Sr2Mg12Al7 in P-3 / r2SCAN / nearest neighbours (Mg–Al) 2.87 Å / nearest neighbours (Sr–Al) 3.35 Å
K3NaPu2O9 (potassium sodium plutonium oxide) in P-3m1 / r2SCAN / hole mass (in the ab plane) 5.8 m_e / hole mass (along c) 2.0 m_e
K2YbMgP2 in P-4m2 / r²SCAN+rVV10 / energy above hull 26 meV/atom / cohesive energy 3.06 eV/atom / density 3.44 g/cm³ / formation energy with spin-orbit coupling -0.890 eV/atom
CaLa5Ag4 intermetallic in P4/mmm / r2SCAN / formation energy -0.19 eV per atom
Ba2Mg6Ga3 intermetallic in P-62m / r2SCAN / quadrupole coupling size (Ga) 10.8 MHz / highest NQR line (Ga) 5.39 MHz
Rh4CuGe2 (rhodium copper germanide) in R-3m / r2SCAN / resistivity times mean free path along worst axis 11.8 ×10⁻¹⁶ Ω m²
BaMgNiH4 (barium magnesium nickel hydride) in P2_13 / r2SCAN / energy above hull 0.0 meV/atom / cohesive energy 3.03 eV/atom / density 4.17 g/cm³
LiHgI3 (lithium mercury iodide) in Cmc2_1 / r²SCAN+rVV10 / calculated band gap 2.12 eV